formula, case, theory, remark, result
OH-terminated amorphous HfO₂ (6.7 OH nm⁻²), "C atom (in C4H10AlO; bonded to H, O and 2 C) of the adsorbed product of the step O-H* + AlMe2(OiPr) → O-AlMe(OiPr)* + CH4, coverage 0.84 per nm²", PBEsol ΔSCF on r²SCAN+rVV10 geometries, "not checked against measurements; one small patch, and a learned potential made the glass; the product may have lower forms", "EB(C 1s) − EB(C 1s of C bonded to H, O and 2 C in gaseous AlMe2(OiPr)) -0.87 eV"
α-cristobalite SiO2(101) with 4.9 single silanols per nm², "C atom (in a molecule with no bond to the surface; bonded to H, 2 C and Hf; one of 10 alike) of intact adsorbed HfCp2Cl2, coverage 0.61 per nm²", PBEsol ΔSCF on r²SCAN+rVV10 geometries, not checked against measurements, "core-level C 1s binding-energy shift (relative to C bonded to H, 2 C and Hf in gaseous HfCp2Cl2) -0.05 eV"
hydroxylated monoclinic ZrO₂(-111) surface (4.5 bridging OH/nm²), "C atom (bonded to 2 H and 2 C; one of 2 alike) of intact adsorbed BuPO3H2, coverage 0.75 per nm²", r²SCAN ΔSCF on r²SCAN+rVV10 geometries, "not checked against measurements; at best metastable, as a reacted form is lower", "core-level C 1s binding-energy shift (relative to C bonded to 2 H and 2 C in gaseous BuPO3H2, a mean over 2 such atoms) -0.63 eV; initial-state part of the C 1s shift (relative to C bonded to 2 H and 2 C in gaseous BuPO3H2, a mean over 2 such atoms) 0.01 eV; final-state (screening) part of the C 1s shift (relative to C bonded to 2 H and 2 C in gaseous BuPO3H2, a mean over 2 such atoms) -0.64 eV"
β-Si3N4(0001) with 6.0 NH2 and 6.0 NH per nm², "C atom (in C2H10N3Si; bonded to 3 H and N; one of 2 alike) of the adsorbed product of the step N-SiH(NMe2)2* + N2H4 → N-SiH(NMe2)(NHNH2)* + HNMe2 (earlier: SiH(NMe2)3 binds at N-H and loses NMe2 as HNMe2), coverage 0.67 per nm²", PBEsol ΔSCF on r²SCAN+rVV10 geometries, not checked against measurements; the product may have lower forms, ΔEB(C 1s) relative to gas-phase 3DMAS (C bound to 3 H and N) -1.21 eV
Si(100)-(2×1) slab with one OH at the same end of every dimer in a row and one H at the opposite end, "C atom (bonded to 3 H and N; one of 6 alike) of intact adsorbed Al(NMe2)3, coverage 0.85 per nm²", HSE06 ΔSCF on r²SCAN+rVV10 geometries, "not checked against measurements; the surface is metastable, as it has a lower form; at best metastable, as a reacted form is lower", C 1s XPS chemical shift from C bound to 3 H and one N in gas-phase Al[N(CH3)2]3 -1.31 eV
clean α-Al₂O₃(0001) slab, "C atom (bonded to H, C and 2 Co, and to Al of the surface) of intact adsorbed dicobalt hexacarbonyl tert-butylacetylene, coverage 0.73 per nm²", HSE06 ΔSCF on r²SCAN+rVV10 geometries, not checked against measurements; a bond of the surface opens, "core-level C 1s binding-energy shift (relative to C bonded to H, C and 2 Co in gaseous CCTBA) 0.17 eV"
pristine iridium (111) substrate, "C atom (in C5H4; bonded to H and 2 C, and to Ir of the surface; C-C 1.42 to 1.48 Å, C-surface Ir 2.32 Å; one of 2 alike) of the adsorbed product of the step C5H5* → C5H4* + H* (earlier: Cp is adsorbed alone), coverage 0.98 per nm²", r²SCAN ΔSCF on r²SCAN+rVV10 geometries, not checked against measurements; the product may have lower forms, "core-level C 1s binding-energy shift (relative to C bonded to H and 2 C in gaseous CpH, C-C 1.35 to 1.46 Å, after adding the adsorbate-free surface's work function) -0.56 eV; initial-state part of the C 1s shift (relative to C bonded to H and 2 C in gaseous CpH, C-C 1.35 to 1.46 Å, after adding the adsorbate-free surface's work function) 2.61 eV; final-state (screening) part of the C 1s shift (relative to C bonded to H and 2 C in gaseous CpH, C-C 1.35 to 1.46 Å, after adding the adsorbate-free surface's work function) -3.17 eV"
bare anatase TiO2(101), "C atom (bonded to 3 H and C; one of 3 alike) of intact adsorbed AlEt3, coverage 0.86 per nm²", PBEsol ΔSCF on r²SCAN+rVV10 geometries, "not checked against measurements; at best metastable, as a reacted form is lower", C 1s binding energy shift relative to C bonded to 3 H and C in gas-phase AlEt3 -0.89 eV
OH-terminated amorphous InGaZnO₄ (6.9 OH nm⁻²), "C atom (in C4H13N2OSn; bonded to 3 H and N; C-N 1.46 Å; one of 2 alike) of the adsorbed product of the step O-Sn(NMe2)3* + H2O → O-Sn(NMe2)2(OH)* + HNMe2 (earlier: Sn(NMe2)4 binds at O-H and loses NMe2 as HNMe2), coverage 0.86 per nm²", HSE06 ΔSCF on r²SCAN+rVV10 geometries, "not checked against measurements; one small patch, and a learned potential made the glass; the surface is metastable, as it has a lower form; the product may have lower forms", shift in C 1s binding energy from that of C bonded to 3 H and N in tetrakis(dimethylamido)tin(IV) vapour -1.33 eV